crystal; system; theory; remark; log10 of the rate coefficient in 1/s at 200 °C; log10 of the rate coefficient in 1/s at 300 °C; log10 of the rate coefficient in 1/s at 400 °C
outward diffusion of H at the Mo(111) surface; the most weakly bound atom of an adsorbed layer of 15.5 H atoms/nm² (8 per cell), with the others left on the surface, from its most stable site up to 2.15 Å deep to that on the surface, no tunneling; BEEF-vdW + harmonic transition-state theory on rescaled rev-vdW-DF2 geometries and vibrations; "not checked against measurements; a lower route may have been missed; rough, as the saddle is mainly a motion of other atoms"; 11.8; 12.0; 12.2